DFT results

Within HSE06, titanium dioxide-II (Pbcn) is found to have a theoretical E_g^dir of 4.325 eV. In experiments on TiO2 (anatase, I41/amd), the smallest direct gap is 3.5 eV.